First-principles data

## monoclinic hafnium(IV) oxide, Ca_Hf-Si_Hf
HSE06 results
remark: some electrons of Ca_Hf–Si_Hf(-4) may be the host's own; Ca_Hf–Si_Hf(-4) may not be converged
magnetic moment (q = -4): 0 Bohr magnetons